Computed values

| Formula | Case | Method | Remark | Result |
|---|---|---|---|---|
| gas-phase reaction Al(CH3CH(CH2)CH3)2(CH2CHCH2) → Al(CH3CH(CH2)CH3)(CH2CHCH2)(CH3CHCH2) + CH3 | - | ωB97M-V//PBE0-D3(BJ) | not checked against measurements | ΔH_rxn at 298 K 326.8 kJ mol⁻¹ |
| Sc impurity at the hcp Ru (11-21)[1-100] symmetric tilt GB | occupying Ru lattice sites, 4.77 solutes per nm² | PBEsol + Landauer transport | the same calculation in r2SCAN missed its lab check on pure metals' clean boundaries; may not be converged | increase in resistance-area product over the clean boundary 0.278 fΩ m²; AR 0.676 fΩ m²; mean electron reflectance 51.4 %; G/A (Landauer) 0.7603 ×10¹⁵ S/m² |